OH-terminated α-cristobalite SiO2(101) with 4.9 single Si-OH groups per nm², band of the rock of CH3 bonded to N (mixed with the rock of CH3 bonded to C; the higher in wavenumber of 2 such; one mode per cell) at the reacting site before the step O-Hf(NEtMe)(OH)2* + H2O → O-Hf(OH)3* + HNEtMe (earlier: Hf(NEtMe)4 binds at O-H and loses NEtMe as HNEtMe, then H2O replaces the grafted group's NEtMe with OH, releasing HNEtMe (twice)), 1.6 nm² per periodic cell by rev-vdW-DF2 (remark: not checked against measurements) → surface-normal component of the infrared intensity per cell 13 km/mol